First-principles data

Formula & Symmetry & Theory & Resistivity times mean free path along worst axis [×10⁻¹⁶ Ω m²] \\
\hline
monoclinic La$_2$RuAgGa & P2$_1$/m, No. 11 & DFT-r2SCAN & 31.8 \\